Simulation summary

Formula  Symmetry  System  Theory  Remark  Result
orthorhombic Bi1 Mo1 O4  Pnna, orthorhombic  -  hybrid DFT (HSE06)  -  calculated E_g^dir 0.58 eV
triclinic P2 Pt1 Si3  P1, triclinic  -  DFT (r2SCAN)  -  EPC constant λ at a p-type doping level of 0.1 holes/atom (r2SCAN) 0.48; logarithmic average frequency of the Eliashberg function α²F(ω) from r2SCAN with 0.1 doped holes per atom 20.4 meV; r2SCAN superconducting transition temperature from anisotropic theory with 0.1 holes per atom 2.1 K; superconducting critical temperature T_c at a hole concentration of 0.1 per atom in r2SCAN 2.0 K
Mn3Cu5  Cmmm  double counting: fixed, bands: r2scan, kelvin: 600  r2SCAN+DMFT at 600 K with a fixed double counting, paramagnetic, with an assumed rate for phonons  -  ρ_DMFT(600 K) 120 μΩ-cm; DMFT Seebeck coefficient at 600 K 6.8 uV/K
(100) monoclinic Ag1 Cd1 Ga1 Te3 surface  Cm, monoclinic  -  DFT (r2SCAN)  may be polar  E_surf 0.3 J/m2
tetragonal zirconium monosulfide  P4/nmm, tetragonal  -  DFT (r2SCAN)  -  cohesive energy of the solid 5.98 eV per atom; DOS(E_F) 0.669 per eV per atom
cubic erbium aluminium garnet  Ia-3d, cubic  -  an estimate of Ce³⁺'s light (r2SCAN+U ΔSCF and a learned potential's force constants)  -  estimated ΔE_Stokes(Ce³⁺) 0.24 eV; estimated spectral width of each of the two luminescence bands of trivalent cerium at 300 K 212 meV
hexagonal Ge1 Mn3 Sn2  P6/mmm, hexagonal  -  DFT (r2SCAN)  -  magnetic moment per atom 1.3 Bohr magnetons per atom
monoclinic Bi3 Fe1 O7  P21, monoclinic  -  DFT (r2SCAN)  -  maximum local magnetic moment 3.73 Bohr magnetons; magnetization 0.00 T; energy by which FM order is favored over the best competing order -64.2 meV per magnetic atom